First-principles data

When a wurtzite Al0.67Sc0.33N(0001) film sandwiched between Ti-terminated TiN(111) electrodes under short-circuit conditions (8 cation planes thick, ordered alloy with zigzag chains of the rarer cation, rock-salt TiN strained to fit the film, single domain, with Si in place of all the outermost cations at its top interface, polarized away from the top interface) is calculated with r²SCAN+rVV10 (remark: not checked against measurements), the bulk value of the average out-of-plane cation–anion polar shift is 0.50 angstrom.